Simulation summary

Crystal; Case; Method; Remark; Fermi contact hyperfine coupling of ¹²⁵Te [MHz]; Anisotropic ¹²⁵Te hyperfine constant b (A∥ = a + 2b) [MHz]
Si; complex formed by a Te substitutional and a F interstitial defect, charge 0, spin 1/2, about C3v symmetry, nucleus: Te with 4 Si at 2.61 to 2.90 Å, part of the defect, 2.61 Å from the atom with the most spin; PBEsol on HSE06 geometries; "the cell is far too small for this state; sensitive to the k-mesh; the isotropic part lacks core polarization; in a test radical the isotropic part was over 25% off the all-electron value"; -1309; -25.9